DFT results

Compound; Space group; Case; Theory; Result
Ni2TeSe3S3; P-31m; 2 + 2 superlattice; HSE06 hybrid DFT; calculated bandgap energy 0.00 eV
ordered Ta₀.₅Nb₀.₅Pd; Pccm; SL with (m, n) = (2, 2); GGA-PBEsol; density of states within about 0.4 eV of the Fermi energy 0.709 states/eV per atom